DFT results

r2SCAN+rVV10 gives V3Ru3Si2 (space group R32) a frequency of ⁵¹V's highest NQR line of 0.11 MHz.